When Zr2CoNiGe2 in P2_1/c (m/n superlattice, m = 2, n = 2) is calculated with optB88-vdW, the calculated band gap is 0.00 eV.